Calculated properties

Formula & Space group & Theory & Computed band gap [eV] \\
\hline
orthorhombic Zn$_{6}$La$_{2}$SiGe & Amm2, No. 38 & N12 & 0.00 \\
tetragonal Ga$_{4}$Co$_{5}$Mg & P4/mmm, No. 123 & HSE06 hybrid DFT & 0.00 \\